Simulation summary

r2SCAN meta-GGA run on CuAl2 [I4/mcm], substitutional-interstitial Mn-C pair (Mn on the Cu site), θ-phase, 96 lattice sites per supercell, pair distance 2.15 Å, sharing 2 host neighbours, C sitting next to 4 Al atoms finished: change in the relaxation volume on pairing = -2.7 Å³, largest displacement of a host atom = 0.37 Å, Bader charge of Mn = -0.91 e, shortest Mn-Cu distance = 2.47 Å, displacement of Mn off the lattice site = 0.27 Å, Bader charge of C = -2.68 e
PBEsol ΔSCF on r²SCAN+rVV10 geometries run on adsorbate-free Ta(110), C atom (in C2H5Al; bonded to 2 H and Al, and to 3 Ta of the surface) of reacted AlMe3 (split into C2H5Al (on Ta), H (on Ta) and CH3 (on Ta)), adsorption density 0.81 nm⁻² (remark: its lab check passed, but had no case like this; other products may be lower) finished: core-level C 1s binding energy (from the Fermi level, calibrated to one measured line) = 283.65 eV
r²SCAN-D4//ωB97X-D3(BJ) run on gas-phase dissociative electron attachment e⁻ + AlMe2(iPr-amd) → AlMe(iPr-amd)⁻ + CH3, iPr-amd: N,N'-diisopropylacetamidinato (remark: not checked against measurements) finished: thermochemical threshold energy at 0 K = 3.08 eV
r2SCAN meta-GGA run on Co-for-Al substitution at the Σ5 (210)[001] symmetric tilt grain boundary in NiAl of CsCl type, 0.73 nm² per solute atom (remark: not checked against measurements; the host has moments that may be an artifact) finished: Rice-Wang change in the work of separation per solute atom (negative if embrittling) (solute left where the cleavage finds it) = 0.52 eV, change in the work of separation per area (solute left where the cleavage finds it) = 0.11 J/m², free-surface segregation energy from a substitutional site in bulk NiAl (negative if bound) (solute left where the cleavage finds it) = 0.22 eV
r²SCAN+rVV10 run on H interstitial near the amorphous HfO2/monolayer WSe2 interface, 0.4 Å into the monolayer WSe2 from interface 2, bonded to 1 O at charge +1, bonded to 1 Hf at charge -1, Fermi level at the VBM of monolayer WSe2, against H2 molecules (remark: one site in one model; its depth differs with its charge; not checked against measurements) finished: formation energy (charge +1) = -1.20 eV
r2SCAN meta-GGA run on amorphous Ga-Zn oxide (Ga:Zn = 1:1), Ga atom (bonded to 4 O at 1.83 to 1.89 Å) (the highest in coupling of 3 such), defect-free, quenched sample 7 (remark: such values missed their lab check; a learned potential made the glass) finished: quadrupole coupling C_Q of ⁷¹Ga = 31.3 MHz, field-gradient asymmetry η = 0.30
ωB97M-V//r²SCAN+rVV10 with a CCSD(T) cluster correction run on amorphous SiO2 with 4.1 F per nm², ligand transfer F* + SiCl(CH3)3 → Cl* + SiF(CH3)3, which hands Cl to a top Si atom (originally bonded to 3 O and 1 F), 1.45 nm² cell (remark: not checked against measurements; one patch of a glass that a learned potential made; the surface is metastable, as it has a lower form) finished: adsorption energy before reaction (negative if bound) = -0.43 eV, reaction energy (from the separated reactants to the separated products) = 0.20 eV, reaction energy (from the separated reactants to the adsorbed products, before desorption) = -0.04 eV, desorption energy of the gaseous product = 0.24 eV
r2SCAN meta-GGA run on GaP (space group F-43m) doped with 7.7×10²⁰ cm⁻³ O occupying 3.12% of the P sublattice, periodic charge-neutral doping, pristine r2SCAN lattice constants, SOC not included (remark: not checked against measurements) finished: energy of the conduction valley at L relative to the band edge (undoped host) = 0.184 eV, energy of the conduction valley at Γ relative to the band edge (undoped host) = 0.486 eV, change on doping in the energy of the conduction valley at Γ relative to the band edge = -0.130 eV
HSE06 hybrid DFT run on near-interface Si vacancy with added H at Si3N4 on Si(001), 1.2 Å deep in Si, measured from interface 1 (remark: one site in one model; one charge is only metastable; includes a wider rearrangement of the stack; this method missed its lab check) finished: transition level above valence band of Si (-1/-2) = 3.88 eV, transition level above valence band of Si (-1/-3) = 3.22 eV
DLPNO-CCSD(T)/CBS//B3LYP-D4 plus ωB97M-V/SMD solvation run on oxidative attack of H2O2 together with NH3 on the Si–Si bond of the silicon model cluster SiF3-SiH3 in water, +3 explicit H2O, [etchant] = 1 mol/L, preassociated, alternative to the lowest path, stepwise oxidation (remark: this method missed its lab check) finished: Gibbs energy barrier at 25 °C (largest rise from the reactants or any minimum reached first) = 44.9 kJ/mol
PBEsol ΔSCF on r²SCAN+rVV10 geometries run on fluorinated monoclinic HfO2(-111) with a surface F density of 18.3 × 10¹⁴ cm⁻², surface F atom (bonded to Hf; 0.4 Å below the adsorbate-free surface's top heavy atom; one of 2 alike) beside intact adsorbed acetone, adsorption density 0.76 nm⁻² (remark: its lab check passed, but had no case like this; the surface is metastable, as it has a lower form; a bond of the surface opens) finished: core-level F 1s binding energy (from the vacuum level of the adsorbate-free surface, calibrated to one measured line) = 691.09 eV
r²SCAN-D4/SMD//B3LYP-D4 run on oxidation of the Ge–Si bond in SiGe (modeled by the cluster Ge(SiH3)3-SiH3) by H2O2 combined with HF in aqueous solution, 3 further explicit H2O molecules, [etchant] 1 M, preassociated, alternative path, one-step oxidation pathway (remark: this method missed its lab check; ωB97M-V's barriers for Ge and SiGe are far above those from measured etch rates) finished: Gibbs energy barrier at 25 °C (largest rise from the reactants or any minimum reached first) = 79.2 kJ/mol